Calculated properties

Measurements on bulk Al2O3 (sapphire, R-3c) find a band gap of 9.0 eV. We ran DFT (LDA) on a (112̄0)-oriented surface of aluminum oxide (Al₂O₃) (space group R3m) (4.5 Å film) and found that its calculated minimum direct band gap is 3.044 eV.
When SnPbSi3Ge5 (space group P1) is calculated with PET-OMat-S (machine-learned potential), the arithmetic mean of the Voigt and Reuss shear moduli is 37.11 GPa, the Hill-averaged Young's modulus is 91.00 GPa, the highest Γ-point phonon frequency of the simulation cell is 367.9 cm^-1 and the mixing energy relative to Sn₂Si₃Ge₅ and Pb₂Si₃Ge₅ in the C2 structure is 1.108 meV per atom.
We ran DFT-PBE on the (100) surface of Ga4AlP5 (space group I-4m2) (5.8 Å film) and found that its IP is 5.5 eV.
When a (1 0 0)-oriented surface of Ga-Al-Bi compound Ga₂AlBi₃ (space group I4̄m2) (9.0 Å film) is calculated with MACE-MPA-0 (machine-learned potential), the surface energy is 0.3 J m⁻².
We ran DFT-PBE on a neutral N antisite on the C site (N_C) in C1 Hf3 N2 (space group I4/mmm) (30-atom cell, from the pure elements) and found that its formation energy is -1.2 eV.
We ran DFT-r2SCAN on lead hafnium oxide (PbHfO₃) (space group Amm2) and found that its lattice parameter a is 4.110 Å, its lattice parameter b is 5.827 Å, its c-axis lattice parameter is 5.923 Å, its crystal density is 10.15 g/cm^3, its mean nearest-neighbour distance is 2.101 Å and its mean interatomic distance between hafnium and its 6 nearest neighbouring atoms is 2.080 Å.
Measurements on SiO2 (quartz, P3121) find a mean surface energy of 0.78 J/m² (powder). When the (0001) alpha-quartz SiO₂ surface (5.5 Å film) is calculated with DFT-PBEsol, the surface energy is 2.3 J m⁻².
We ran DFT-PBE on substitutional O on the N site (O_N) (next to 4 Hf and 2 Ti) in ordered Hf₀.₅Ti₀.₅N (space group P4/mmm) (1 in 16) and found that its lattice parameter a is 3.127 Å, its c-axis lattice parameter is 4.423 Å, its doped-site bond distance d_avg, averaged over the 6 nearest neighbours is 2.297 Å and its relative variation of the volume per atom is 0.192 %.
When the (112̄0) Br1 O3 Rb1 surface (space group R3m) (6.1 Å film) is calculated with DFT-PBEsol, the calculated electronic band gap is 4.4 eV.
When the (112̄0) Cd1 Pb1 S1 Se1 surface (space group R3m) (6.1 Å film) is calculated with DFT-r2SCAN, the surface energy is 0.4 J m⁻².
We ran DFT-PBEsol on Cd substituting for In (10-fold site) in InTe (space group I4/mcm) (1 in 16) and found that its lattice parameter a is 8.259 Å, its c-axis lattice parameter is 7.079 Å, its doped-site bond distance d_avg, averaged over the 10 nearest neighbours is 3.451 Å and its relative variation of the volume per atom is -1.180 %.
When a (1 0 0)-oriented surface of tungsten chromium silicide (WCrSi₄) (space group C2/m) (7.7 Å film) is calculated with DFT-r2SCAN (remark: doubtful), the surface energy is 2.5 J m⁻².
We ran PBE+D3(BJ) on a nanosheet of 1T-VTe₂ (space group P3̄m1) (1 layer) and found that its energy of cleavage is 0.6 J m⁻².
We ran DFT (LDA) on substitutional Sb on the W site (Sb_W) in tantalum tungsten sulfide (TaWS₄) (space group P6̄m2) (1 in 4) (remark: doubtful) and found that its electronic DOS in a window of about ±0.4 eV centered on the Fermi energy is 0.451 states/eV per atom.
We ran DFT (LDA) on the Mn-Sn compound Mn₃Sn (space group P6₃/mmc) and found that its total magnetic moment per atom is 1.3 μB per atom.
When HfNbTa6Si8 (space group Amm2) is calculated with PET-OMat-S (machine-learned potential), the arithmetic mean of the Voigt and Reuss shear moduli is 59.08 GPa, the Hill-averaged Young's modulus is 158.5 GPa, the highest Γ-point phonon frequency of the simulation cell is 388.3 cm^-1, the mixing energy relative to NbTa₃Si₄ and HfTa₃Si₄ in the Pmm2 structure is -0.390 meV per atom, the ν_VRH is 0.342 and the longitudinal sound speed in the polycrystalline material is 4.942 km/s.